First-principles data

| Crystal | Case | Method | Ionization potential [eV] |
|---|---|---|---|
| GeC (germanium carbide) | C_{Ge} (q = 0) in a sheet, 32-atom cell | GGA-PBE | 4.83 |
| c-silicon(110) surface | 9.6 Å film, hydrogen-capped | revTPSS | 4.78 |